DFT results

formula & system & method & remark & total electron-impact ionization cross section Q_ion(100 eV) [Å²] & total electron-impact ionization cross section Q_ion(200 eV) [Å²] & total electron-impact ionization cross section Q_ion(500 eV) [Å²] & total electron-impact ionization cross section Q_ion(1000 eV) [Å²] \\
\hline
gaseous YCl2(OMe) & name: dichloro(methoxo)yttrium & binary-encounter-Bethe (BEB) theory on Hartree-Fock orbitals with an ωB97M-V threshold & not checked against measurements; Hartree-Fock's electronic state may differ from DFT's & 14.1 & 11.2 & 6.57 & 3.98 \\